First-principles data

PBEsol ΔSCF on r2SCAN+rVV10 geometries run on α-cristobalite SiO2(101) with 4.9 single silanols per nm², V atom (in Cl2OV; bonded to O and 2 Cl, and to O of the surface) of the adsorbed product of the step O-H* + VOCl3 → O-VOCl2* + HCl, coverage 0.61 per nm² (remark: not checked against measurements; the product may have lower forms; less sure, as electrons probably drifted into a level that the hole pulls down; less sure for a transition metal in a compound) finished: shift in vanadium 2p3/2 binding energy from that of vanadium bonded to O and 3 Cl in VOCl₃ vapour = -0.72 eV